When the ruthenium-containing Σ = 3 (111)[1-10] symmetrical tilt (coherent twin) boundary in face-centred cubic Cu (substitutional at Cu site, 1.51 solute atoms/nm²) is calculated with r2SCAN meta-GGA (remark: the solute's site lies off the boundary plane), the nearest-neighbor Ru-Cu distance (shortest) is 2.55 Å, the Bader-analysis charge state of the ruthenium solute (negative = electrons gained) is -0.24 e and the dilation normal to the GB plane relative to the clean GB is 0.03 Å.